Simulation summary

r2SCAN meta-GGA gives V substituting for Ti in TiAl (C2/m) (1 in 18) a lattice parameter along the a axis of 10.04 Å, a b-axis length of 2.938 Å, a lattice parameter c of 4.754 Å, a mean distance between the dopant and its 12 nearest neighbours of 2.811 Å and an atomic volume change ΔΩ/Ω0 of -0.696 %.
PBEsol+D3(BJ) gives the CuPt-ordered GaP0.5As0.5 (11-20) surface (7.8 Å thick) a calculated Eg (direct) of 1.656 eV. Experiment gives GaP0.5As0.5 (alloy, F-43m) a smallest direct gap of 2.04 eV (polycrystal, 1e+17 carriers per cm³, 300 K, electroreflectance).
r2SCAN meta-GGA predicts that a neutral Sn vacancy in Zn2Sn3O8 (P63mc) (26-atom cell, from the pure elements) has a formation energy of 10.41 eV.
r2SCAN meta-GGA predicts that the wolframite InTaO4 (001) surface (5.2 Å thick) has a calculated energy gap of 3.40 eV.
DFT-LDA predicts that Br_{S} (site 2 of 4) in orthorhombic ordered W0.75Mo0.25S2 (#25) (site fraction 1/16) (remark: doubtful: it includes the strain energy of another functional's geometry) has a substitutional energy of 1.64 eV.
r2SCAN meta-GGA predicts that the (110) surface of tetragonal LaC2 (I4/mmm) (5.5 Å film) has a work function of 2.07 eV.
PET-OMat-S (machine-learned potential) gives the cubic Ti (111) surface (#225) (19.0 Å thick) a surface formation energy of 1.57 J/m2. Experimentally, Ti (phase not stated) has a mean surface energy of 1.69 J/m² (solid-vapor, at the melting point).
r2SCAN meta-GGA predicts that the tetragonal AgCuIn2S4 (100) surface (#82) (14.0 Å thick) (remark: doubtful: it includes the strain energy of another functional's geometry) has a surface formation energy of 0.89 J/m2.
MACE-MPA-0 (machine-learned potential) predicts that rhombohedral Ag2BiNbO6 (#146) has a mean atomic volume of 14.4 Å^3/atom.
HSEsol gives the (100) surface of Sc3In2N5 (C2/m) (9.2 Å film) a calculated energy gap of 0.00 eV.
DFT (PBE) predicts that the (001) surface of WGeSi (C2/m) (18.1 Å film) has a work function of 4.70 eV.
DFT (PBEsol) gives cubic Al4P3N (#215) a bulk modulus B of 104 GPa.
PET-OMAD-S+D3(BJ) (machine-learned potential) predicts that monoclinic Al3In5Ga2As10 (#6) has a heat of formation of -0.21 eV atom⁻¹.
HSE06 hybrid DFT predicts that the trigonal Pb2SnSeTe2 (10-10) surface (#164) (15.7 Å thick) has a calculated Eg (direct) of 0.937 eV.
optB88-vdW gives a sheet of Bi3SbTe6 an electron affinity (EA) of 4.60 eV.
HSE06+D3(BJ) predicts that SnGeSi (Cm) has a calculated energy gap of 0.67 eV.